DFT results

At the GGA-PBE level, Li2TaNbO6 (space group R-3) (biaxially strained by +2% in the (10-10) plane, cell otherwise fixed) shows a mean distance to the nearest neighbour of 2.017 Å, a shortest distance from O to its first shell of neighbours of 1.999 Å and a longest distance from O to its first shell of neighbours of 2.090 Å.
At the rev-vdW-DF2 level, GeY2Sb2Te7 (space group P3m1) (in the GeBi2Sb2Te7 lattice) shows a mean distance to the nearest neighbour of 3.020 Å and a mean distance from the Y site to its 6 nearest neighbours of 3.083 Å.
According to GGA-PBE, Ca2MgZn3O6 (space group R3) (biaxially strained by -3% in the (0001) plane, cell otherwise fixed) has a mean distance to the nearest neighbour of 1.991 Å, a shortest distance from Ca to its first shell of neighbours of 2.143 Å and a longest distance from Ca to its first shell of neighbours of 2.451 Å.
According to GGA-PBEsol, a sheet of NbW2S6 (+1% biaxial strain in its plane) has a mean distance to the nearest neighbour of 2.409 Å, a height between the outermost atoms of 3.106 Å, a shortest distance from W to its first shell of neighbours of 2.401 Å and a longest distance from W to its first shell of neighbours of 2.412 Å.
According to GGA-PBE, ordered Ga0.75Al0.25As (space group Amm2) (under uniaxial strain of -4.5% in the [001] direction, other dimensions fixed) has a mean distance to the nearest neighbour of 2.453 Å, a shortest distance from Ga to its first shell of neighbours of 2.458 Å and a longest distance from Ga to its first shell of neighbours of 2.463 Å.
According to GGA-PBE, Y2ScAlO6 (space group P4/mmm) (in the La2ScAlO6 lattice) has a mean distance to the nearest neighbour of 2.084 Å and a mean distance from the Y site to its 12 nearest neighbours of 2.794 Å.
At the PBE+D3(BJ) level, cadmium tin diarsenide (space group R3m) (in the PbSnAs2 lattice) shows a mean distance to the nearest neighbour of 2.557 Å and a mean distance from the Cd site to its 3 nearest neighbours of 2.463 Å.
At the rev-vdW-DF2 level, TaReS4 (space group P-6m2) (in the TaReSe4 lattice) shows a mean distance to the nearest neighbour of 2.469 Å and a mean distance from the S site to its 3 nearest neighbours of 2.469 Å.
According to GGA-PBE, Hf2NbC2N (space group I4mm) (in the Hf2ZrC2N lattice) has a mean distance to the nearest neighbour of 2.287 Å and a mean distance from the Nb site to its 6 nearest neighbours of 2.316 Å.
At the PBE+D3(BJ) level, SbTaC2 (space group R3m) (in the SbVC2 lattice) shows a mean distance to the nearest neighbour of 2.062 Å and a mean distance from the Ta site to its 4 nearest neighbours of 2.020 Å.
According to GGA-PBE, Li6ZnCl8 (space group Fm-3m) (in the Li6CdCl8 lattice) has a mean distance to the nearest neighbour of 2.557 Å and a mean distance from the Zn site to its 6 nearest neighbours of 2.492 Å.
At the GGA-PBEsol level, NiAl2 (space group I4/mmm) (under +2.25% shear between [001] and [100]) shows a mean distance to the nearest neighbour of 2.520 Å, a shortest distance from Al to its first shell of neighbours of 2.515 Å and a longest distance from Al to its first shell of neighbours of 2.729 Å.